Computed values

When AlIn3NP3 in Cm, #8 is calculated with PBEsol, the mean atomic volume is 21.1 A^3/atom.